First-principles data

Compound & Space group & Functional & Remark & Result \\
\hline
intermetallic Zr$_{4}$RhGa & I422, tetragonal & DFT (r2SCAN) & metallic, and in good metals electrons carry most of the heat & electronic thermal conductivity κ$_{e}$ at 300 K estimated using the Wiedemann-Franz law 10 W/mK; bulk-to-shear modulus ratio 3.30; speed of longitudinal sound waves 4.86 km/s; transverse wave speed c$_{T}$ 2.26 km/s; average sound velocity 2.54 km/s; Debye temperature 279 K; κ$_{min}$ 0.71 W/mK \\
LiCdRuF6 & P-31c & DFT (r2SCAN) & - & magnetic polarization J 0.10 T \\
intermetallic RhZn$_{2}$ & I4$_{1}$/amd, tetragonal & DFT (r2SCAN) & - & average QTAIM charge of Rh -0.59 e; average QTAIM charge of Zn 0.29 e \\
SnP & P4/mmm & hybrid DFT (HSE06) & - & calculated E$_{g}$ 0.0 eV \\